* monoclinic ordered Sn0.5Si0.5O2 (space group P21): PBEsol average bond length from Sn to its 4 closest atoms 2.010 Å